Simulation summary

## VSnS4 (space group P21/c), (001) surface, 12.4 Å film
HSE12 results
net magnetic moment: 0.19 μB per atom

## CrAlSe3 (space group Cmc21), sheet, 1 layer
r2SCAN meta-GGA results
net magnetic moment: 0.60 μB per atom

## L12 TaCo3(311) (space group Pm-3m), film thickness 5.4 Å
optB88-vdW results
net magnetic moment: 0.58 μB per atom

## CrCu8(001) (space group I4/mmm), film thickness 7.3 Å
DFT (PBEsol) results
net magnetic moment: 0.45 μB per atom

## Gd2Te3(100) (space group Pnma), film thickness 17.9 Å
DFT (PBEsol) results
net magnetic moment: 2.80 μB per atom

## Fe4Al3Si (space group P4/mmm)
TM results
net magnetic moment: 0.21 μB per atom

## Co3Si2Ge (space group P-3m1)
MS2 results
net magnetic moment: 0.46 μB per atom

## BaSr2ReO6 (space group I4/m)
DFT (PBEsol) results
net magnetic moment: 0.07 μB per atom

## Co2NiPtCu6 (space group Pm)
r2SCAN+rVV10 results
net magnetic moment: 0.35 μB per atom

## CoNi4(001) (space group I4/m), film thickness 3.5 Å
HSE06 hybrid DFT results
remark: doubtful: the cells may be in different spin or electronic states, so their differences needn't come from the stated change
net magnetic moment: 1.21 μB per atom

## KSmPdO3 (space group C2/m)
PBEsol+U+D3(BJ)-ATM results
net magnetic moment: 0.83 μB per atom

## Mn4GaGe (space group Cmcm)
DFT-LDA results
net magnetic moment: 2.11 μB per atom

## Sr2CoTcO6 (space group I4/m)
HISS results
remark: not the ground state
net magnetic moment: 0.20 μB per atom

## Ca2MnV2O8 (space group C2/m)
HSE06 hybrid DFT results
net magnetic moment: 0.38 μB per atom

## hexagonal UPt3(10-10), film thickness 9.8 Å
r2SCAN meta-GGA results
remark: doubtful: the cell isn't fully relaxed
net magnetic moment: 0.46 μB per atom

## Pb2RuBiO6, (001) film, ca. 8 Å thick, in the ordered crystal's own setting
r2SCAN meta-GGA results
remark: not the ground state
net magnetic moment: 0.30 μB per atom

## NpO2 (space group Fm-3m)
HLE16 results
net magnetic moment: 1.00 μB per atom

## YCo2Zn (space group R3m), (11-20) surface, 4.0 Å film
DFT (PBEsol) results
net magnetic moment: 0.41 μB per atom

## Cr2TeO6 (space group P42/mnm), (001) surface, 4.6 Å film
HSE06 hybrid DFT results
net magnetic moment: 0.67 μB per atom

## MgPt4Ni3Pd (space group Fmm2)
HSE06 hybrid DFT results
net magnetic moment: 0.46 μB per atom

## HfVZrCrN4 (space group Pmm2)
HISS results
net magnetic moment: 0.62 μB per atom

## Hf4MnRh3(110) (space group P4/mmm), film thickness 6.8 Å
HISS results
net magnetic moment: 0.35 μB per atom

## ScCrAs2(11-20) (space group R-3m), film thickness 3.8 Å
DFT (PBEsol) results
net magnetic moment: 0.75 μB per atom

## Y3MnAl3Si2(10-10) (space group P-62m), film thickness 5.9 Å
r2SCAN meta-GGA results
remark: not the ground state
net magnetic moment: 0.37 μB per atom

## NiGeO3(11-20) (space group R-3), film thickness 7.4 Å
r2SCAN meta-GGA results
net magnetic moment: 0.40 μB per atom

## FeCoAl2(110) (space group Fm-3m), film thickness 4.0 Å
HISS results
net magnetic moment: 1.01 μB per atom

## VFe2Zn3 (space group P4/mmm)
DFT-LDA results
net magnetic moment: 0.77 μB per atom

## Na4NpO5 (space group I4/m)
HISS results
net magnetic moment: 0.10 μB per atom

## Fe2PtPdNi2 (space group P4/mmm)
HSE06 hybrid DFT results
net magnetic moment: 1.53 μB per atom

## BaVNiAsP (space group C222_1)
DFT (PBEsol) results
net magnetic moment: 0.20 μB per atom

## UPd2Ge2(100) (space group I4/mmm), film thickness 6.1 Å
r2SCAN meta-GGA results
remark: not the ground state
net magnetic moment: 0.59 μB per atom

## Pd3CoPtNi7 (space group Pmm2)
DFT (PBEsol) results
net magnetic moment: 0.66 μB per atom